compound, space group, system, theory, remark, result
hafnium(IV) selenide (HfSe2), -, "free-standing 2D crystal, in-plane strain εxx = εyy = +1%", PBE, -, E_vac − E_VBM 5.57 eV
Al2TaNbO8, Cm, "V(O)[0] (site 8 of 8), vs. pure elements, 36 atoms/cell", LDA, doubtful: it includes the strain energy of another functional's geometry, defect formation enthalpy ΔHf 7.15 eV
TiMo2SiC4, P3m1, "neutral C vacancy (site 6 of 8), 48-atom cell", r2SCAN, -, mean outward relaxation of the nearest neighbours around the defect 0.074 Å; largest atomic shift in the host crystal 0.504 Å
SnTiS4, P-3m1, "V substituting for Ti, 1 in 4", HSEsol, -, largest atomic spin magnetic moment 1.491 μB
Ni2SiO4, Fd-3m, "Ge substituting for Si, 1 in 4", LDA, -, total spin magnetic moment of the cell 16 μB; largest atomic spin magnetic moment 1.529 μB
CsY, -, "(10-10) film, about 8 Å thick, with Na for the outermost Cs", LDA, -, E_vac − EF 2.26 eV
SnSi2Ge3, P3m1, "Al(Si) (site 2 of 2), sublattice concentration 1/8", LDA, -, substitutional energy 0.00 eV
Al4AsP3, Pm-3m, -, GFN1-xTB (tight binding), -, atomic volume 17.0 Å³/atom
CoNiCu, C2/m, -, EAM (force field), without LO-TO splitting, highest phonon wavenumber at q = 0 (without LO–TO splitting) 308 cm^-1
Hf4TiCN4, Cm, -, PBE, -, density of states within about 0.4 eV of the Fermi energy 0.292 states/eV per atom
silver pertechnetate (AgTcO4), I4_1/a, -, HSE06, -, computed widest band gap in the vicinity of the Fermi level 2.177 eV; computed energy gap between occupied and unoccupied states 2.177 eV
Ge2SiN4, P2_1/m, "(010) surface plane, 6.0 Å slab", PBEsol, -, EA 4.79 eV
Mg2Hg2ZnTe5, Cm, "(010) surface plane, 9.0 Å slab", PET-OMat-S (machine-learned potential), -, specific surface energy 0.19 J/m2
Ba2CoMnO5, P4/mmm, -, PBE, -, heat of formation -1.96 eV/atom
orthorhombic PtSi, Pnma, "(100) surface, 13.9 Å film", PBEsol, -, specific surface energy 1.73 J/m2
ordered Ge0.5Si2.5C, Pmm2, "V(C)[0] (site 2 of 2), vs. pure elements, 32 atoms/cell", PET-OMat-S (machine-learned potential), -, defect formation enthalpy ΔHf 1.67 eV